A Si atom (bonded to 3 C at 1.86 to 1.88 Å; 2.7 Å from the defect's centre; 0.9 Å into the 4H-SiC from the interface at the Si face (0001) of 4H-SiC) at interstitial H (charge 0; spin moment 1 μB; 1.2 Å into the amorphous SiO2 from the interface at the Si face (0001) of 4H-SiC) in a stack of SiO2 on the polar faces of 4H-SiC was studied in HSE06 ΔSCF (remark: atoms' shifts narrowly missed their lab check; one small model of the interface; the mean of any spin-split line; the frozen core made Si's shifts 12% too large in test molecules), where its core-level Si 2p binding-energy shift (relative to the mean line inside the 4H-SiC without the defect) equals -0.42 eV.